First-principles data

r2SCAN meta-GGA run on hexagonal LaScO3 [P-6m2] finished: formation energy from the elements = -3.49 eV/atom
DFT-LDA run on tetragonal Ca4Pt2FeNiN2 [I4/mmm] (remark: doubtful: it includes the strain energy of another functional's geometry) finished: formation energy from the elements = -0.82 eV/atom
r2SCAN meta-GGA run on orthorhombic VTa2NbC4 [Cmmm] finished: formation energy from the elements = -0.67 eV/atom
r2SCAN meta-GGA run on PdNi2InSb [P3m1] finished: formation energy from the elements = -0.25 eV/atom
TPSS run on tetragonal CsNaZnS2 [I-4m2] finished: formation energy from the elements = -0.96 eV/atom
DFT (PBEsol) run on tetragonal CrAg8 [I4/mmm] finished: formation energy from the elements = 0.14 eV/atom
BEEF-vdW run on trigonal MnS2 [P-3m1] finished: formation energy from the elements = -0.63 eV/atom; vs measured: MnS2 (hauserite, Pa-3): formation enthalpy -223.8 kJ/mol (298.15 K)
DFT (PBEsol) run on cubic BaSrFeTaO6 [F-43m] (remark: not the ground state) finished: formation energy from the elements = -2.66 eV/atom
HSE06 hybrid DFT run on rhombohedral Sn2Ge3Se2Te3 [R3m] (remark: doubtful: it includes the strain energy of another functional's geometry) finished: formation energy from the elements = -0.17 eV/atom
HSE06 hybrid DFT run on tetragonal CaAl4 [I4/mmm] finished: formation energy from the elements = -0.21 eV/atom
r2SCAN meta-GGA run on orthorhombic MgCuAl [Cmcm] finished: formation energy from the elements = -0.16 eV/atom
PET-OMAD-S (machine-learned potential) run on Heusler ScPd2In finished: formation energy from the elements = -0.86 eV/atom
PET-OMAD-S (machine-learned potential) run on MgSnSe2 [R-3m] finished: formation energy from the elements = -0.82 eV/atom
PET-OMat-S (machine-learned potential) run on orthorhombic ZrAuInSn [Pmmm] finished: formation energy from the elements = -0.39 eV/atom
HSE06 hybrid DFT run on orthorhombic Pt2CuIn [Pmmm] (remark: doubtful: it includes the strain energy of another functional's geometry) finished: formation energy from the elements = -0.49 eV/atom
r2SCAN meta-GGA run on RbYSeTe [R3m] finished: formation energy from the elements = -1.85 eV/atom
PET-OMat-S (machine-learned potential) run on monoclinic Cs2Au2Te5Se [C2] finished: formation energy from the elements = -0.46 eV/atom
r²SCAN+D3(BJ) run on rhombohedral SiCl3 [R-3] finished: formation energy from the elements = -1.37 eV/atom
SG4 run on monoclinic Hg2Cd4TeSSe4 [Cm] finished: formation energy from the elements = -0.37 eV/atom
RPA@r²SCAN run on LiTaIrIn [F-43m] finished: formation energy from the elements = -0.47 eV/atom
PET-MAD-S 1.6 (machine-learned potential) run on orthorhombic WVGeSi3 [Amm2] finished: formation energy from the elements = -0.25 eV/atom
HSE06 hybrid DFT run on monoclinic Ca5Te3SSe [Cm] finished: formation energy from the elements = -1.98 eV/atom
OFR2 run on orthorhombic HfTa2Ge2Si4 [C222] finished: formation energy from the elements = -0.40 eV/atom
r²SCAN-L run on trigonal TiPtS2Se2 [P3m1] (remark: doubtful: it includes the strain energy of another functional's geometry) finished: formation energy from the elements = -0.87 eV/atom